Simulation summary

thermal-mode ALD Rh on Rh(111) (precursor: Rh(2,4-pentanedionate)(CO)2, co-reactant: H2O), doses: 10 Pa for 2 s then 100 Pa for 10 s, with 5 s purges, acac: acetylacetonate by a mean-field microkinetic model on r2SCAN+rVV10//rev-vdW-DF2 (worse than guessing on published processes) (remark: this model missed its lab check; the model has no sink for the precursor's carbon, so any that stays limits growth; no sign that the precursor is stable; saturation is unsure, as dense layers rebuild the surface; the slab's lower magnetic state isn't used) → highest temperature of the ALD window (scanned from 50 to 400 °C) 325 °C
thermal ALD of Ru on Ru(0001) from RuOF4, then N2H4, doses: 10 Pa for 2 s then 100 Pa for 10 s, with 5 s purges by a mean-field microkinetic model on r2SCAN+rVV10//rev-vdW-DF2 (worse than guessing on published processes) (remark: this model missed its lab check; the window has gaps) → highest temperature of the ALD window (scanned from 50 to 400 °C) 400 °C
thermal ALD of Ir on Ir(111) using IrH(CO)4 and N2O, doses: 10 Pa for 2 s then 100 Pa for 10 s, with 5 s purges by a mean-field microkinetic model on r2SCAN+rVV10//rev-vdW-DF2 (worse than guessing on published processes) (remark: this model missed its lab check; the model has no sink for the precursor's carbon, so any that stays limits growth; no sign that the precursor is stable) → highest temperature of the ALD window (scanned from 50 to 400 °C) 100 °C